r2SCAN-D4//ωB97X-D3(BJ) predicts that the gas-phase DEA pathway of Ru(OAc)3 with Ru(OAc)2⁻ as the ionic fragment and OAc as the neutral fragment (remark: not checked against measurements) has a thermodynamic energy threshold E_thr at 0 K of 2.28 eV. r2SCAN+rVV10 gives a wurtzite-phase AlN (0001) layer between two grounded O-terminated IrO2 (100) contacts (8 cation planes thick, rutile IrO2 strained to fit the film, single domain, planes counted from the interface that the polarization points away from) (remark: not checked against measurements; an electrode reconstructed; an interface reacted) an electronic density of states D(EF) in cation layer 1 of 0.0089 per eV per cation, an electronic density of states D(EF) in cation layer 2 of 0.00060 per eV per cation, an electronic density of states D(EF) in cation layer 3 of 9.2e-05 per eV per cation, an electronic density of states D(EF) in cation layer 4 of 1.3e-05 per eV per cation, an electronic density of states D(EF) in cation layer 5 of 2.3e-05 per eV per cation and an electronic density of states D(EF) in cation layer 6 of 0.00020 per eV per cation. PBE0-D3(BJ)//ωB97X-D3(BJ) predicts that the dissociation of an isolated NiClBr molecule into NiCl and Br⁻ upon capture of a free electron (remark: not checked against measurements) has a thermodynamic energy threshold E_thr at 0 K of 0.11 eV. ωB97M-V/SMD//B3LYP-D4 predicts that the first intermediate in the aqueous cleavage of the Ge-O bond of Ge(OH)3-OGeH3 (a cluster model of GeO2) by F⁻ (3 further explicit waters, etchant at 1 mol/L, associative path; at this point: adduct) has a WBI of the Ge–O bond to the leaving group of 0.60, a partial charge on the central Ge from IAO population analysis of 1.74 e, a partial charge on the leaving oxygen from intrinsic atomic orbital analysis of -0.94 e and a WBI of the newly formed Ge–F bond of 0.46. CCSD(T)//ωB97X-D3(BJ) predicts that the gas-phase dissociative electron attachment e⁻ + Mo(O)EtCl → MoEtCl⁻ (rearranged) + O (remark: not checked against measurements; a large triples correction; a ground state's spin is unsure) has a thermodynamic energy threshold E_thr at 0 K of 5.36 eV. r2SCAN+rVV10//rev-vdW-DF2 gives CH2C(C)CH2* → CH2CC* + CH2* on the N-terminated ε-TaN(10-11) surface (remark: the same calculation in rev-vdW-DF2 missed its lab check) an energy barrier for the surface reaction from the adsorbed initial state of 1.53 eV. ωB97M(2)//PBE0-D3(BJ) predicts that the gas-phase reaction Hf(NHEt)(NMe2)3 → HfH(NMe2)3 + HN=CHMe (remark: not checked against measurements) has a heat of reaction at 298 K (ΔH, negative if exothermic) of 181.7 kJ mol⁻¹. r2SCAN+rVV10 gives (3-dimethylaminopropyl)dimethylindium adsorbed on bare Cu(111) (adsorbed without dissociation, 1.14/nm²) (remark: partly dissociated, with a bond stretched by over 18%; at best metastable, as a reacted form is lower in r2SCAN+rVV10) a shortest adsorbate–surface In–Cu distance of 2.80 angstrom, a shortest adsorbate–surface N–Cu distance of 2.20 angstrom, a largest Δr(In–N) upon adsorption of 3.048 angstrom, a largest Δr(In–C) upon adsorption of 0.052 angstrom and a largest Δr(C–H) upon adsorption of 0.021 angstrom. harmonic transition-state theory on RPBE//rev-vdW-DF2 gives Rh(acac)2* + O* → Rh(CH3C(O)CHC(CH2)O)(acac)* + OH* on Rh(111) (acac: acetylacetonate) a log₁₀(k1/s⁻¹), forward step, per site with θ = 1 for each adsorbed reactant, T = 200 °C of 3.8, a log₁₀(k1/s⁻¹), forward step, per site with θ = 1 for each adsorbed reactant, T = 300 °C of 5.4, a log₁₀(k1/s⁻¹), forward step, per site with θ = 1 for each adsorbed reactant, T = 400 °C of 6.6 and a log10 of the reverse rate constant in s⁻¹ at 300 °C, per site at unit coverages of 5.1. CCSD(T)//ωB97X-D3(BJ) predicts that the gas-phase dissociation GeMe2(OMe) → GeMe(OMe) + CH3 (remark: not checked against measurements) has a D_0 of 1.52 eV. PBE0-D3(BJ)//ωB97X-D3(BJ) predicts that the electron-induced cleavage of a free Mo(CO)3(NH3) molecule into neutral Mo(CO)2(NH3), the CO⁺ fragment ion and 2 outgoing electrons (remark: not checked against measurements; a ground state's spin is unsure) has a thermodynamic energy threshold E_thr at 0 K of 16.74 eV. r2SCAN predicts that O replacing C next to a H interstitial defect in 4H-SiC (space group P6_3mc) (4H polytype, charge -1, C1 symmetry, local vibrational mode: the highest of 4) has a H→D isotope shift of the defect's harmonic vibrational frequency of -535.6 1/cm and a harmonic H/D frequency ratio with the defect's H replaced by D of 1.394. r2SCAN+rVV10 predicts that F-doped monolayer MoS2, F substituting for S at 11.5 nm⁻² (periodic surface cell, 1.40 nm² in area) has a slab VBM vs. vacuum of -5.28 eV and a LUMO level of the slab relative to vacuum of -4.22 eV. PBEsol gives layered hexagonal (held flat) GaN with Mg on 8.33% of the cation sites and Zr on 8.33% of the cation sites (stress-free, one quasi-random Ga40Mg4Zr4N48 cell) (remark: not checked against measurements) an energy relative to the wurtzite phase of 319.5 meV per formula unit. rev-vdW-DF2//r2SCAN+rVV10 gives the reaction H2 → H* + H* on amorphous MoO3 with 4.1 OH/nm² (model of the native oxide on Mo) (1.46 nm² of surface per supercell) (remark: not checked against measurements; one patch of a glass that a learned potential made) a reaction energy from the separated reactants to the adsorbed products, with the surface annealed of 0.99 eV. PBEsol on r2SCAN+rVV10 geometries predicts that the perovskite polymorph of BaTiO3 ((001) epilayer, +2% equibiaxial strain, Amm2, pseudocubic axes chosen so that a ≤ b) (remark: not checked against measurements) has a mean Born dynamical charge of oxygen in the a direction of -2.78 e, an average Born dynamical charge of O along b of -2.78 e and a ⟨Z*cc⟩ of O of -3.18 e. r2SCAN predicts that interstitially incorporated Mo in amorphous Al2O3 (charge state +4, EF at midgap, averaged over the lowest-energy site of each cell) (remark: not checked against measurements; a learned potential made the glass) has a dissolution energy relative to bulk Mo of 3.40 eV and a solution energy (atomic Mo reference) of -2.21 eV. CCSD(T) with measured sublimation enthalpies and rev-vdW-DF2's formation energy of the solid gives the reaction TaI5(g) + 14 AlH(CH3)2(g) → Al3Ta(s) + 15/2 Al(CH3)3(g) + 2 Al(CH3)2I(g) + 3/2 Al(CH3)I2(g) + 7 H2(g) a reaction enthalpy at 298 K of -9.63 eV. B2GP-PLYP-D3(BJ)//ωB97X-D3(BJ) gives gaseous ZnCl2(PMe3) (name: dichloro(trimethylphosphine)zinc) (remark: not checked against measurements) a vertical ionization potential of 9.35 eV, an AIE (cation is a loosely bound fragment complex) of 8.48 eV, an adiabatic electron affinity (AEA) of 0.35 eV and a vertical detachment energy (VDE) of the anion of 1.56 eV. r2SCAN gives Mn substituting for Al at the Σ5 (310)[001] symmetric tilt grain boundary in RuAl with the CsCl structure (Γ = 1/0.84 atoms/nm²) (remark: not checked against measurements; the host has moments that may be an artifact) a Rice-Wang change in cleavage work per impurity atom (negative when embrittling), impurity left in place on cleavage of 0.24 eV, a change in work of separation per unit area (solute left in its as-cleaved position) of 0.05 J/m^2 and a solute segregation energy to the free surface of RuAl, substitutional bulk reference, no migration to another surface site after cleavage (negative favours segregation) of 0.07 eV. rev-vdW-DF2//r2SCAN+rVV10 predicts that the reaction SiH2* → Si* + H2(g) (elimination from an adsorbed fragment; the group's H leaves with one of its own H atoms) bridging the two atoms of one dimer (Ge and Ge) on otherwise H-terminated Si(001)-(2×1) with a top layer of Ge (slab model with a 2.36 nm² lateral cell) (remark: not checked against measurements) has an overall reaction energy, products separated of 1.25 eV, a ΔE(ads. products), pre-desorption reaction energy of 1.22 eV and an energy cost of desorbing the gaseous product from the surface of 0.03 eV. r2SCAN+rVV10//rev-vdW-DF2 predicts that SiN* → N* + Si* on Al/Sc-terminated Al3Sc(111) (remark: not checked against measurements) has a reaction energy for separately adsorbed reactants and products of -0.32 eV. r2SCAN + Landauer transport gives the Σ9(221)[1-10] STGB in CsCl-type NiAl with Cu substituted for Ni (solute coverage of 4.06 nm⁻²) (remark: this method missed its lab check on pure metals' clean boundaries; a lower structure may exist; may not be converged) a ΔγGB (specific resistance change from the clean GB) of -0.12 fΩ m², a specific resistance of 0.993 fΩ m², a ⟨R⟩, average electron reflection probability of 51.3 % and a Landauer conductance per unit area of 0.5160 ×10¹⁵ S/m². r2SCAN + a Boltzmann size-effect model gives Ti2AlN (space group P63/mmc) ((0001) top surface, current along [11-20], single crystal with fully diffuse surfaces) (remark: not checked against measurements; its bulk resistivity comes from a calculation that missed its lab check) a resistivity of a 5 nm wide square wire at 295 K of 36.4 μΩ-cm, a resistivity of a 10 nm wide square wire at 295 K of 25.9 μΩ-cm and a resistivity of a 20 nm wide square wire at 295 K of 20.6 μΩ-cm.